Computed values

## Ta2RhPd (No. 139)
r2SCAN meta-GGA results
ΔH_f: -0.39 eV atom⁻¹

## Cs2Nb3O5Cl7 (No. 15)
r2SCAN+rVV10 results
ΔH_f: -2.40 eV atom⁻¹

## Sr5Cr3O12Cl (P63)
r2SCAN+U results
ΔH_f: -2.71 eV atom⁻¹

## BaAcNpO6 (No. 163)
r2SCAN meta-GGA results
ΔH_f: -3.11 eV atom⁻¹

## YNi2Ge (R-3m)
r2SCAN meta-GGA results
ΔH_f: -0.57 eV atom⁻¹

## Mg3TcH7 (No. 194)
r2SCAN meta-GGA results
ΔH_f: -0.35 eV atom⁻¹

## C10H13ClN2O4S (No. 12)
r2SCAN+rVV10 results
ΔH_f: -0.34 eV atom⁻¹

## CaPdSn6 (No. 38)
r2SCAN meta-GGA results
ΔH_f: -0.20 eV atom⁻¹

## Fe2IrAl (No. 216)
r2SCAN meta-GGA results
ΔH_f: -0.42 eV atom⁻¹

## PuCCl (No. 12)
r2SCAN+rVV10 results
ΔH_f: -1.34 eV atom⁻¹

## antiperovskite PdCu3N
r2SCAN meta-GGA results
ΔH_f: 0.05 eV atom⁻¹

## Zr2Ni14Si3 (R-3m)
r2SCAN meta-GGA results
ΔH_f: -0.47 eV atom⁻¹

## TiV2Mo (No. 71)
r2SCAN meta-GGA results
ΔH_f: -0.04 eV atom⁻¹

## Y2PdPt4Si3 (No. 115)
r2SCAN meta-GGA results
ΔH_f: -1.05 eV atom⁻¹

## PuFeH4 (Cmcm)
r2SCAN meta-GGA results
ΔH_f: -0.33 eV atom⁻¹

## ReO3Cl (No. 14)
r2SCAN+rVV10 results
ΔH_f: -1.46 eV atom⁻¹

## Li2Tm3Ge3 (No. 63)
r2SCAN meta-GGA results
ΔH_f: -0.76 eV atom⁻¹

## LaSc3Fe (Pm-3m)
r2SCAN meta-GGA results
ΔH_f: 0.08 eV atom⁻¹

## K3La(AsO4)2 (No. 4)
r2SCAN meta-GGA results
ΔH_f: -2.23 eV atom⁻¹

## Hf3Sn (I4/mmm)
r2SCAN meta-GGA results
ΔH_f: -0.27 eV atom⁻¹

## RbKCuCl4 (No. 11)
r2SCAN+U+rVV10 results
ΔH_f: -1.59 eV atom⁻¹

## GaF3 (No. 221)
r2SCAN meta-GGA results
ΔH_f: -2.87 eV atom⁻¹
expt.: GaF3 (hexagonal, R-3c): formation enthalpy = -1163 kJ/mol, or -3.0134 eV/atom

## Mg2Co3Sn (R-3m)
r2SCAN meta-GGA results
ΔH_f: 0.00 eV atom⁻¹

## MgB (Fmmm)
r2SCAN meta-GGA results
ΔH_f: -0.12 eV atom⁻¹